Calculated properties

r2SCAN on PBEsol geometries predicts that randomly placed Sc atoms on Al sites in ScAl in Pm-3m (6.1 per 100 lattice sites, or 12% of the Al sites, begun with parallel moments) (remark: this functional tends to overestimate metals' moments; relaxed without spin) has a mean size of an atom's magnetic moment of 0.06 μB and a largest size of an atom's magnetic moment of 0.59 μB.
DFT (PBEsol) gives a random distribution of silicon vacancies in FeSi2 in P4/mmm, No. 123 (6.2 per 100 lattice sites, or 9% of the Si sites, begun with parallel moments) (remark: not fully relaxed) a mean size of an atom's magnetic moment of 0.02 μB and a largest size of an atom's magnetic moment of 1.46 μB.
DFT (PBEsol) gives antisite disorder in TiSi in Pnma (long-range order parameter 0.90, where 1 is ordered and 0 random, begun with parallel moments) (remark: relaxed without spin) a mean size of an atom's magnetic moment of 0.00 μB and a largest size of an atom's magnetic moment of 0.02 μB.
r2SCAN on PBEsol geometries gives randomly placed Al vacancies in Ni3Al in Pm-3m (12.0 per 100 lattice sites, or 48% of the Al sites, begun with parallel moments) (remark: any ferromagnetism of this host is weak, and may not be real; the lattice partly rebuilt itself on relaxing; a cell changed shape, which a film might not allow; this functional tends to overestimate metals' moments) a mean size of an atom's magnetic moment of 0.42 μB and a largest size of an atom's magnetic moment of 0.81 μB.